Calculated properties

O₃ adsorbate on a fluorinated α-Al₂O₃(0001) slab, 15.3 bridging F atoms/nm², molecularly adsorbed at 0.73 per nm² by r2SCAN+rVV10 => shortest adsorbate-surface O(ads)···F(surf) contact (non-bonded) 2.89 Å, largest O-O bond length change upon adsorption 0.001 Å